Computed values

Y₄Ge₃Si (space group Pmm2, orthorhombic) | r2SCAN meta-GGA | plasma energy: 3.78 eV | RMS Fermi velocity: 5.28 ×10⁵ m/s | ρλ: 18.6 ×10⁻¹⁶ Ω m² | smallest principal plasma frequency: 1.83 eV | ħω_p (max): 5.60 eV | best-axis ρλ: 8.32 ×10⁻¹⁶ Ω m²
LaPd2P (space group Cmcm) | r2SCAN meta-GGA | plasma energy: 3.33 eV | RMS Fermi velocity: 3.54 ×10⁵ m/s | ρλ: 17.1 ×10⁻¹⁶ Ω m² | smallest principal plasma frequency: 3.01 eV | ħω_p (max): 3.75 eV | best-axis ρλ: 14.9 ×10⁻¹⁶ Ω m²
Ga₉Rh₄Sc₁₁ (space group Cmmm, orthorhombic) | r2SCAN meta-GGA | plasma energy: 3.12 eV | RMS Fermi velocity: 3.64 ×10⁵ m/s | ρλ: 23.1 ×10⁻¹⁶ Ω m² | smallest principal plasma frequency: 1.50 eV | ħω_p (max): 4.79 eV | best-axis ρλ: 11.6 ×10⁻¹⁶ Ω m²
Sc₃Y (space group P6̄m2, hexagonal) | r2SCAN meta-GGA | plasma energy: 2.74 eV | RMS Fermi velocity: 3.25 ×10⁵ m/s | ρλ: 22.0 ×10⁻¹⁶ Ω m² | smallest principal plasma frequency: 2.67 eV | ħω_p (max): 2.89 eV | best-axis ρλ: 20.1 ×10⁻¹⁶ Ω m²
Zn₅Mo₄ (space group I4/mmm, tetragonal) | r2SCAN meta-GGA | plasma energy: 3.52 eV | RMS Fermi velocity: 5.20 ×10⁵ m/s | ρλ: 21.6 ×10⁻¹⁶ Ω m² | smallest principal plasma frequency: 2.90 eV | ħω_p (max): 4.51 eV | best-axis ρλ: 13.6 ×10⁻¹⁶ Ω m²
Sn₂TeSe (space group R3m, rhombohedral) | r²SCAN+rVV10 | plasma energy: 0.74 eV | RMS Fermi velocity: 3.49 ×10⁵ m/s | ρλ: 325 ×10⁻¹⁶ Ω m² | smallest principal plasma frequency: 0.68 eV | ħω_p (max): 0.85 eV | best-axis ρλ: 243 ×10⁻¹⁶ Ω m²
FeMn₂Ge (space group P4/mmm, tetragonal) | r2SCAN meta-GGA | plasma energy: 2.67 eV | RMS Fermi velocity: 2.45 ×10⁵ m/s | ρλ: 18.8 ×10⁻¹⁶ Ω m² | smallest principal plasma frequency: 2.62 eV | ħω_p (max): 2.76 eV | best-axis ρλ: 15.9 ×10⁻¹⁶ Ω m²
Ni₉Ta₂La (space group R3̄m, rhombohedral) | r2SCAN meta-GGA | plasma energy: 2.55 eV | RMS Fermi velocity: 2.24 ×10⁵ m/s | ρλ: 18.2 ×10⁻¹⁶ Ω m² | smallest principal plasma frequency: 2.38 eV | ħω_p (max): 2.86 eV | best-axis ρλ: 15.4 ×10⁻¹⁶ Ω m²
Ru₂Y₃La₂ (space group C2/m, monoclinic) | r2SCAN meta-GGA | plasma energy: 2.33 eV | RMS Fermi velocity: 2.82 ×10⁵ m/s | ρλ: 27.5 ×10⁻¹⁶ Ω m² | smallest principal plasma frequency: 1.79 eV | ħω_p (max): 2.69 eV | best-axis ρλ: 21.4 ×10⁻¹⁶ Ω m²
Rh₂NiCaC (space group P4/mmm, tetragonal) | r2SCAN meta-GGA | plasma energy: 2.76 eV | RMS Fermi velocity: 5.61 ×10⁵ m/s | ρλ: 40.3 ×10⁻¹⁶ Ω m² | smallest principal plasma frequency: 2.25 eV | ħω_p (max): 2.99 eV | best-axis ρλ: 34.5 ×10⁻¹⁶ Ω m²
RuNiCa₂Si₂ (space group P4̄m2, tetragonal) | r2SCAN meta-GGA | plasma energy: 3.57 eV | RMS Fermi velocity: 4.18 ×10⁵ m/s | ρλ: 16.9 ×10⁻¹⁶ Ω m² | smallest principal plasma frequency: 3.47 eV | ħω_p (max): 3.62 eV | best-axis ρλ: 16.2 ×10⁻¹⁶ Ω m²
SrPdGa6 (space group P4/mmm) | r2SCAN meta-GGA | plasma energy: 5.79 eV | RMS Fermi velocity: 9.73 ×10⁵ m/s | ρλ: 14.7 ×10⁻¹⁶ Ω m² | smallest principal plasma frequency: 3.75 eV | ħω_p (max): 6.58 eV | best-axis ρλ: 11.4 ×10⁻¹⁶ Ω m²
Ir₃W₂Mg (space group P4/mmm, tetragonal) | r2SCAN meta-GGA | plasma energy: 6.37 eV | RMS Fermi velocity: 6.84 ×10⁵ m/s | ρλ: 8.75 ×10⁻¹⁶ Ω m² | smallest principal plasma frequency: 5.65 eV | ħω_p (max): 6.70 eV | best-axis ρλ: 8.06 ×10⁻¹⁶ Ω m²
Fe₂La₅ (space group C2/c, monoclinic) | r2SCAN meta-GGA | plasma energy: 1.45 eV | RMS Fermi velocity: 1.45 ×10⁵ m/s | ρλ: 36.5 ×10⁻¹⁶ Ω m² | smallest principal plasma frequency: 1.21 eV | ħω_p (max): 1.66 eV | best-axis ρλ: 28.3 ×10⁻¹⁶ Ω m²
AuTa₂ (space group I4/mmm, tetragonal) | r2SCAN meta-GGA | plasma energy: 6.15 eV | RMS Fermi velocity: 6.94 ×10⁵ m/s | ρλ: 9.50 ×10⁻¹⁶ Ω m² | smallest principal plasma frequency: 5.34 eV | ħω_p (max): 6.51 eV | best-axis ρλ: 8.03 ×10⁻¹⁶ Ω m²
Gd3MgPdCd2Ga2 (space group Amm2) | r2SCAN meta-GGA | plasma energy: 3.14 eV | RMS Fermi velocity: 4.17 ×10⁵ m/s | ρλ: 22.9 ×10⁻¹⁶ Ω m² | smallest principal plasma frequency: 2.66 eV | ħω_p (max): 3.74 eV | best-axis ρλ: 15.9 ×10⁻¹⁶ Ω m²
Y2MgPd2 (space group P4/mbm) | r2SCAN meta-GGA | plasma energy: 3.86 eV | RMS Fermi velocity: 4.26 ×10⁵ m/s | ρλ: 15.7 ×10⁻¹⁶ Ω m² | smallest principal plasma frequency: 3.24 eV | ħω_p (max): 4.14 eV | best-axis ρλ: 15.0 ×10⁻¹⁶ Ω m²
Ni₃MgSr₂Ge₄ (space group P4̄m2, tetragonal) | r2SCAN meta-GGA | plasma energy: 4.38 eV | RMS Fermi velocity: 5.17 ×10⁵ m/s | ρλ: 13.8 ×10⁻¹⁶ Ω m² | smallest principal plasma frequency: 3.19 eV | ħω_p (max): 4.87 eV | best-axis ρλ: 11.3 ×10⁻¹⁶ Ω m²
Al₇Mo₄Ce₄C₃ (space group P1̄, triclinic) | r2SCAN meta-GGA | plasma energy: 1.67 eV | RMS Fermi velocity: 1.61 ×10⁵ m/s | ρλ: 32.4 ×10⁻¹⁶ Ω m² | smallest principal plasma frequency: 1.59 eV | ħω_p (max): 1.74 eV | best-axis ρλ: 29.7 ×10⁻¹⁶ Ω m²
CoZr₃Si₂ (space group Pnma, orthorhombic) | r2SCAN meta-GGA | plasma energy: 1.75 eV | RMS Fermi velocity: 1.93 ×10⁵ m/s | ρλ: 33.6 ×10⁻¹⁶ Ω m² | smallest principal plasma frequency: 1.27 eV | ħω_p (max): 2.32 eV | best-axis ρλ: 20.0 ×10⁻¹⁶ Ω m²
PaH2Te (space group Pmmn) | r2SCAN meta-GGA | plasma energy: 0.53 eV | RMS Fermi velocity: 1.58 ×10⁵ m/s | ρλ: 316 ×10⁻¹⁶ Ω m² | smallest principal plasma frequency: 0.27 eV | ħω_p (max): 0.64 eV | best-axis ρλ: 235 ×10⁻¹⁶ Ω m²
Y2InGa (space group P4/mmm) | r2SCAN meta-GGA | plasma energy: 3.84 eV | RMS Fermi velocity: 5.18 ×10⁵ m/s | ρλ: 22.1 ×10⁻¹⁶ Ω m² | smallest principal plasma frequency: 3.18 eV | ħω_p (max): 4.13 eV | best-axis ρλ: 19.3 ×10⁻¹⁶ Ω m²
Ga₂In₂Mg (space group P4/mbm, tetragonal) | r2SCAN meta-GGA | plasma energy: 7.73 eV | RMS Fermi velocity: 11.1 ×10⁵ m/s | ρλ: 9.78 ×10⁻¹⁶ Ω m² | smallest principal plasma frequency: 7.28 eV | ħω_p (max): 8.57 eV | best-axis ρλ: 8.32 ×10⁻¹⁶ Ω m²
LaTaNbRu2 (space group I-4m2) | r2SCAN meta-GGA | plasma energy: 3.60 eV | RMS Fermi velocity: 3.81 ×10⁵ m/s | ρλ: 15.3 ×10⁻¹⁶ Ω m² | smallest principal plasma frequency: 3.03 eV | ħω_p (max): 3.85 eV | best-axis ρλ: 13.8 ×10⁻¹⁶ Ω m²
LaFe12 (space group I4/mmm) | r2SCAN meta-GGA | plasma energy: 3.67 eV | RMS Fermi velocity: 3.22 ×10⁵ m/s | ρλ: 15.0 ×10⁻¹⁶ Ω m² | smallest principal plasma frequency: 3.38 eV | ħω_p (max): 4.18 eV | best-axis ρλ: 11.3 ×10⁻¹⁶ Ω m²
Ni₅P₂ (space group Ibam, orthorhombic) | r2SCAN meta-GGA | plasma energy: 3.41 eV | RMS Fermi velocity: 2.94 ×10⁵ m/s | ρλ: 13.7 ×10⁻¹⁶ Ω m² | smallest principal plasma frequency: 2.94 eV | ħω_p (max): 3.96 eV | best-axis ρλ: 10.7 ×10⁻¹⁶ Ω m²
MnNi4Ga3 (space group R-3m) | r2SCAN meta-GGA | plasma energy: 5.20 eV | RMS Fermi velocity: 5.34 ×10⁵ m/s | ρλ: 10.7 ×10⁻¹⁶ Ω m² | smallest principal plasma frequency: 3.95 eV | ħω_p (max): 5.73 eV | best-axis ρλ: 9.18 ×10⁻¹⁶ Ω m²
AuPd₅Fe₆ (space group Immm, orthorhombic) | r2SCAN meta-GGA | plasma energy: 6.20 eV | RMS Fermi velocity: 5.87 ×10⁵ m/s | ρλ: 9.54 ×10⁻¹⁶ Ω m² | smallest principal plasma frequency: 6.09 eV | ħω_p (max): 6.32 eV | best-axis ρλ: 8.89 ×10⁻¹⁶ Ω m²
Zr3C2S (space group P63/mmc) | r2SCAN meta-GGA | plasma energy: 3.17 eV | RMS Fermi velocity: 5.66 ×10⁵ m/s | ρλ: 29.5 ×10⁻¹⁶ Ω m² | smallest principal plasma frequency: 2.62 eV | ħω_p (max): 3.41 eV | best-axis ρλ: 24.9 ×10⁻¹⁶ Ω m²
GaNbPd₂ (space group P4/mmm, tetragonal) | r2SCAN meta-GGA | plasma energy: 5.90 eV | RMS Fermi velocity: 5.89 ×10⁵ m/s | ρλ: 9.00 ×10⁻¹⁶ Ω m² | smallest principal plasma frequency: 5.41 eV | ħω_p (max): 6.13 eV | best-axis ρλ: 8.06 ×10⁻¹⁶ Ω m²
InHfPt₂ (space group P6₃/mmc, hexagonal) | r2SCAN meta-GGA | plasma energy: 4.54 eV | RMS Fermi velocity: 5.56 ×10⁵ m/s | ρλ: 14.4 ×10⁻¹⁶ Ω m² | smallest principal plasma frequency: 3.54 eV | ħω_p (max): 4.96 eV | best-axis ρλ: 12.6 ×10⁻¹⁶ Ω m²
W₃Nb₆Ta (space group P2₁/m, monoclinic) | r2SCAN meta-GGA | plasma energy: 5.91 eV | RMS Fermi velocity: 4.92 ×10⁵ m/s | ρλ: 7.62 ×10⁻¹⁶ Ω m² | smallest principal plasma frequency: 5.75 eV | ħω_p (max): 6.03 eV | best-axis ρλ: 7.24 ×10⁻¹⁶ Ω m²